DFT results

r2SCAN+U+rVV10 run on K2FeBr4 (I-42m) (remark: the magnetic order is undecided) finished: magnetic moment per atom = 0.57 Bohr magnetons per atom
r²SCAN run on GdMn₄Al₈ (I4/mmm, No. 139) (remark: the magnetic order is undecided) finished: magnetic moment per atom = 0.29 Bohr magnetons per atom
r2SCAN+U run on Cr₂MoO₅(OH) (Pmn2₁, No. 31) finished: magnetic moment per atom = 0.70 Bohr magnetons per atom
r2SCAN+rVV10 run on EuOCl (P4/nmm, No. 129) finished: magnetic moment per atom = 2.00 Bohr magnetons per atom
GGA-PBE run on Ni₂Mn₅O₁₂ (P1̄, No. 2) finished: magnetic moment per atom = 0.26 Bohr magnetons per atom
r2SCAN+rVV10 run on Sb₂S₃ (P2₁/m, No. 11) finished: magnetic moment per atom = 0.00 Bohr magnetons per atom
r²SCAN run on Be4ReN5 (Cc) finished: magnetic moment per atom = 0.00 Bohr magnetons per atom
HSE run on NaLu₂NbO₆ (Pnnm, No. 58) finished: magnetic moment per atom = 0.00 Bohr magnetons per atom
r²SCAN run on Eu2AgAuSb2 (P-6m2) finished: magnetic moment per atom = 2.33 Bohr magnetons per atom
GGA-PBE run on YZrN₂Cl (P3m1, No. 156) finished: magnetic moment per atom = 0.00 Bohr magnetons per atom
r2SCANh run on Na4P2S6 (C2/m) finished: magnetic moment per atom = 0.00 Bohr magnetons per atom
r²SCAN run on Rh₂Ge₃S₃ (R3̄, No. 148) finished: magnetic moment per atom = 0.00 Bohr magnetons per atom
GGA-PBE run on ordered Cs₀.₅K₀.₅Te (Fm3̄m, No. 225) finished: magnetic moment per atom = 0.44 Bohr magnetons per atom
GGA-PBE run on Lu₃Rh₂In₃Sn (P6̄, No. 174) finished: magnetic moment per atom = 0.00 Bohr magnetons per atom
rev-vdW-DF2 run on BrCl3O (P21) finished: magnetic moment per atom = 0.00 Bohr magnetons per atom
GGA-PBE run on TbN (Fm3̄m, No. 225) (remark: 4f moments left out) finished: magnetic moment per atom = 0.00 Bohr magnetons per atom; vs expt.: saturation moment per atom = 3.15 μB (0 K)